{"formula": "CdHg2SeTe2", "sg": "I-4m2", "case": "V substituting for Cd, 1 in 5", "xc": "MACE-MPA-0+D3(BJ) (machine-learned potential)", "energy of substitution [eV]": 1.53}
{"formula": "fluorite-type cobalt disilicide", "case": "substitutional Pt impurity at the Si site (Pt_Si), 1 out of 16", "xc": "PBEsol", "energy of substitution [eV]": 1.06}
{"formula": "La4P3F", "sg": "Cmmm, #65", "case": "substitutional S impurity at the P site (S_P) (site 2 of 2), 1 out of 12", "xc": "PBEsol", "energy of substitution [eV]": -1.34}
{"formula": "Zr2PtS6", "sg": "P-3m1, #164", "case": "substitutional Ga impurity at the Pt site (Ga_Pt), 1 out of 4", "xc": "r2SCAN", "remark": "doubtful: it includes the strain energy of another functional's geometry", "energy of substitution [eV]": 0.46}